{"compound": "CoPtSbO6", "space_group": "P42nm", "method": "r2SCAN+U", "spacing between the uppermost valence band and the next one of like spin [eV]": 0.00}
{"compound": "orthorhombic Mn3CoRu2As3", "space_group": "#38", "method": "r2SCAN", "average volume per atom [Å3/atom]": 14}
{"compound": "tetragonal Ni5SiS2", "space_group": "#139", "method": "r2SCAN+rVV10", "theoretical E_gap [eV]": 0.0}
{"compound": "rhombohedral Ag3TaSe3S", "space_group": "#160", "method": "r2SCAN+rVV10", "density-of-states mass of conduction electrons [mₑ]": 0.93, "CB effective density of states at 300 K [per cm³]": 2.3e+19, "spacing of the two lowest CBs [eV]": 0.34, "effective mass of holes [mₑ]": 0.86, "hole DOS effective mass [mₑ]": 0.91, "hole effective density of states (Nv) at 300 K [per cm³]": 2.2e+19}
{"compound": "orthorhombic Rb2RuO4 (rubidium ruthenate)", "space_group": "#62", "method": "r2SCAN", "⟨V_Bader⟩(Rb) [Å³]": 26.0, "⟨V_Bader⟩(Ru) [Å³]": 12.6, "⟨V_Bader⟩(O) [Å³]": 18.6}
{"compound": "tetragonal Hf4MoIr3", "space_group": "#139", "method": "r2SCAN", "resistivity × MFP, worst axis [×10⁻¹⁶ Ω m²]": 30.8}
{"compound": "monoclinic C16H13N3O", "space_group": "#7", "method": "r2SCAN+rVV10", "mean atoms-in-molecules (AIM) charge on C [e]": 0.22, "mean atoms-in-molecules (AIM) charge on H [e]": 0.13, "mean atoms-in-molecules (AIM) charge on O [e]": -1.29, "mean atoms-in-molecules (AIM) charge on N [e]": -1.32}
{"compound": "monoclinic C13H16BNO2", "space_group": "#15", "method": "r2SCAN+rVV10", "unsigned quadrupole coupling constant (QCC) of O [MHz]": 8.22, "highest nuclear quadrupole resonance frequency of oxygen [MHz]": 2.44, "electric field gradient (EFG) V_zz at nitrogen nuclei [×10²¹ V/m²]": -0.85, "asymmetry parameter of the electric field gradient at N": 0.48, "unsigned quadrupole coupling constant (QCC) of N [MHz]": 0.420, "highest nuclear quadrupole resonance frequency of nitrogen [MHz]": 0.366}